Computed values

Compound & Symmetry & Method & Site moments (Cr) [μB] & Site moments (P) [μB] & Site moments (S) [μB] \\
\hline
CrPS & P2$_1$3 & DFT (r2SCAN) & 2.81 & -0.11 & -0.04 \\